Task: estimate the PBEsol ΔSCF on r2SCAN geometries result for Mg replacing Ga next to interstitial Be in GaN (charge +1, atom: N with 1 Be at 1.66 Å, 3 Ga at 1.99 to 2.06 Å and 1 Mg at 2.11 Å, 1.7 Å from the defect) (remark: such values missed their lab check).
Answer: N 1s core-electron binding energy shift (ΔCEBE) relative to the pristine lattice 0.59 eV

Task: estimate the r2SCAN ΔSCF on r2SCAN+rVV10 geometries result for an N atom (bonded to 2 C and Hf, and to Si of the surface; one of 2 alike) of intact adsorbed Hf(NMe2)4 on clean β-Si₃N₄(101̄0) surface (coverage 0.76 per nm²) (remark: not checked against measurements; at best metastable, as a reacted form is lower; a bond of the surface opens).
Answer: N 1s binding energy minus that of N bonded to 2 C and one Hf in Hf(NMe2)4 gas 3.07 eV, initial-state N 1s binding energy shift (vs. N bound to 2 C and Hf in gaseous TDMAH) 4.00 eV and N 1s BE shift, final-state part (ref. N bonded to 2 C and Hf in TDMAH gas) -0.93 eV

Q: What does PBEsol ΔSCF on HSE06 geometries give for an N atom (bonded to 3 Si at 1.78 to 1.80 Å; 2.8 Å from the defect's centre; 1.0 Å into the 4H-SiC from the interface at the C face (000-1) of 4H-SiC) at interstitial H (charge -1; 0.5 Å into the amorphous SiO2 from the interface at the C face (000-1) of 4H-SiC) in a stack of 4H-SiC with a nitrided SiO₂ dielectric on its polar faces (remark: atoms' shifts narrowly missed their lab check; one small model of the interface; its carriers may lie in a trap of the stack's own; the H stays a proton, with its electrons on the stack's own atoms)?
A: The change in the same atom's N 1s binding energy on introducing the defect is -0.57 eV, the ΔE_B^initial(N 1s) vs. the same atom without the defect is -0.59 eV and the core-hole screening contribution to the N 1s shift with respect to the same atom in the absence of the defect is 0.02 eV.

Task: estimate the PBEsol ΔSCF on r2SCAN+rVV10 geometries result for an N atom (bonded to 2 C and Zr) of intact adsorbed ZrCp(NMe2)3 on bare amorphous InGaZnO4 (coverage 0.86 per nm²) (remark: not checked against measurements; one small patch, and a learned potential made the glass; at best metastable, as a reacted form is lower).
Answer: nitrogen 1s core-level binding-energy shift relative to gas-phase CpZr(NMe2)3 N bonded to 2 C and Zr, averaged over 3 atoms 0.47 eV

Q: What does HSE06 ΔSCF on r2SCAN+rVV10 geometries give for an N atom (in C6H18N3Zr; bonded to 2 C and Zr; one of 3 alike) of the adsorbed product of the step O-H* + Zr(NMe2)4 → O-Zr(NMe2)3* + HNMe2 on Ge(100)-(2×1), with one OH and one H on each dimer, and every OH on the same side of the row (coverage 0.78 per nm²) (remark: not checked against measurements; the product may have lower forms)?
A: The N 1s XPS chemical shift referenced to nitrogen bonded to 2 C and Zr in gaseous tetrakis(dimethylamido)zirconium(IV) is -0.26 eV.

Q: What does r2SCAN ΔSCF on r2SCAN+rVV10 geometries give for an N atom (bonded to H, and to Ti of the surface) of intact adsorbed NH on bare (100) face of TiN (coverage 0.86 per nm²) (remark: not checked against measurements; a bond of the surface opens)?
A: The work-function-corrected N 1s binding energy shift vs. N with 3 bonded H neighbours in NH₃ vapour (Φ of the adsorbate-free surface added) is -6.92 eV, the N 1s binding-energy shift excluding final-state relaxation, with the pre-adsorption surface work function added (reference: N bonded to 3 H in gas-phase NH₃) is -2.02 eV and the final-state (FS) term of the N 1s CLS (ref. N bound to 3 H in NH₃ gas, adsorbate-free surface WF added) is -4.90 eV.

Task: estimate the PBEsol ΔSCF on r2SCAN geometries result for Mg replacing B next to a B vacancy defect in hexagonal BN (at the measured lattice, charge -2, atom: N with 1 B at 1.46 Å, 1 N at 1.52 Å and 1 Mg at 1.95 Å, 1.0 Å from the defect) (remark: such values missed their lab check).
Answer: N 1s core-electron binding energy shift (ΔCEBE) relative to the pristine lattice -1.95 eV

Q: What does r2SCAN ΔSCF give for N replacing O next to Sr replacing Hf in HfZrO₄ in No. 7 (polar orthorhombic phase, Hf and Zr in alternate (001) planes, charge +1, on the O site with 2 Hf at 2.04 to 2.13 Å and 1 Zr at 2.17 Å, atom: N with 2 O at 1.46 to 1.47 Å, 1 Zr at 2.20 Å, 1 Sr at 2.41 Å and 1 Hf at 2.54 Å, part of the defect) (remark: such values missed their lab check)?
A: The N 1s BE shift referenced to the nitrogen-on-oxygen defect with charge -1 is 5.75 eV, the initial-state contribution to the N 1s core-level shift relative to substitutional N on the O site in charge state -1 is 5.12 eV and the core-hole screening contribution to the N 1s binding-energy shift with respect to substitutional N_O with charge -1 is 0.63 eV.

Task: estimate the PBEsol ΔSCF on r2SCAN+rVV10 geometries result for an N atom (in C4H13AlNO; bonded to 3 C and Al) of the adsorbed product of the step O-AlH2(NEtMe2)* + H2O → O-AlH(OH)(NEtMe2)* + H2 (earlier: AlH3(NEtMe2) binds at O-H and loses H as H2) on hydroxyl-terminated α-Al₂O₃(0001) at a bridging OH coverage of 15.3 nm⁻² (coverage 0.73 per nm²) (remark: not checked against measurements; the product may have lower forms).
Answer: core-level N 1s binding-energy shift (relative to N bonded to 3 C and Al in gaseous AlH3(NEtMe2)) -2.18 eV

Task: estimate the PBEsol ΔSCF on r2SCAN+rVV10 geometries result for an N atom (in C8H25N4Sn; bonded to H, 2 C and Sn; donating an H bond to O) of reacted Sn(NMe2)4 (turned into C8H25N4Sn (with H from the slab, on Hf and N)) on aminated monoclinic HfO2(001), with 3.8 bridging NH2 and 3.8 bridging OH per nm² (coverage 0.95 per nm²) (remark: not checked against measurements; the surface is metastable, as it has a lower form; other products may be lower).
Answer: N 1s CLS w.r.t. N coordinated to 2 C and 1 Sn in a free Sn(NMe2)4 molecule 0.80 eV

Q: What does r2SCAN ΔSCF on HSE06 geometries give for an N atom (bonded to 3 Ga at 1.87 to 2.00 Å and 1 Al at 1.94 Å; 3.2 Å from the defect's centre; 1.0 Å into the Al0.25Ga0.75N from the interface at the Ga face (0001) of GaN) at an N vacancy (charge +3; 1.6 Å into the GaN from the interface at the Ga face (0001) of GaN) in a stack of fully strained Al₀.₂₅Ga₀.₇₅N epilayer on GaN(0001) (remark: atoms' shifts narrowly missed their lab check; one small model of the interface; the alloy is an ordered stand-in; includes this model's interface dipole)?
A: The N 1s binding energy minus its average over interior sites of the GaN without the defect is 1.33 eV.

Task: estimate the PBEsol ΔSCF on r2SCAN+rVV10 geometries result for an N atom (in C2H6N; bonded to 2 C, and to 2 Pt of the surface) of the adsorbed product of the step SiMe3* → SiMe2* + Me* (earlier: SiMe3(NMe2) dissociates at its bond to NMe2) on clean (111) surface of platinum (coverage 0.94 per nm²) (remark: not checked against measurements; the program warned about the relaxation's electronic state; the product may have lower forms).
Answer: core-level N 1s binding-energy shift (relative to N bonded to 2 C and Si in gaseous SiMe3(NMe2), after adding the adsorbate-free surface's work function) 0.70 eV